Computed values

Calculations on a surface O atom (bonded to Si; accepting 2 H bonds from O; 0.6 Å below the adsorbate-free surface's top heavy atom) beside reacted 1,3-dimethylimidazol-2-ylidene (turned into C5H9N2 (with H from the slab, with no bond to the surface)) on OH-terminated amorphous SiO₂ (4.1 OH nm⁻²) (adsorption density 0.69 nm⁻²) with HSE06 ΔSCF on r2SCAN+rVV10 geometries (remark: its lab check passed, but had no case like this; one small patch, and a learned potential made the glass; the surface is metastable, as it has a lower form; other products may be lower) yield an O 1s binding energy (referenced to the vacuum level of the adsorbate-free surface, calibrated to one measured line) of 535.44 eV and an O 1s CLS relative to the substrate component of -2.73 eV. Calculations on a surface O atom (bonded to H and 3 Al; 0.1 Å below the adsorbate-free surface's top heavy atom) beside reacted HF (split into F (on Al) and H (on O)) on bare alpha-Al₂O₃ (0001) (adsorption density 0.73 nm⁻²) with r2SCAN ΔSCF on r2SCAN+rVV10 geometries (remark: its lab check passed, but had no case like this; other products may be lower) yield an O 1s binding energy (referenced to the vacuum level of the adsorbate-free surface, calibrated to one measured line) of 538.00 eV, an O 1s CLS relative to the substrate component of 2.66 eV, an initial-state component of the O 1s binding energy shift with respect to the substrate line of 1.78 eV and a relaxation contribution to the O 1s chemical shift with respect to the substrate peak of 0.88 eV.